Calculated properties

At the r2SCAN, of the electrons alone, at long wavelengths level, BaNb2Si3O12 in P2_13 shows a refractive index of 1.850 and a birefringence of 0.000.

At the HSE06 with spin-orbit coupling level, CdSn4Te5 in P3m1 shows a calculated band gap of 0.66 eV.

According to r²SCAN, cadmium thioindate (CdIn2S4) in Fd-3m has a highest vibration at Γ, without the longitudinal shift of 358 cm⁻¹, a frequency of the strongest infrared line of 211 cm⁻¹, a share of the strongest infrared line in the strength of all of 76 %, a strength of the strongest infrared line of 2145 km/mol per formula unit and a strength per volume of all the infrared lines of 17.37 km/mol per Å³. In the lab, it shows a highest zone-centre phonon of 374 cm⁻¹ (spinel, 76 K, A1g, Raman).

According to r²SCAN, platinum tin telluride (PtSnTe) in Pca2_1 has a volume of 23.4 Å³/atom.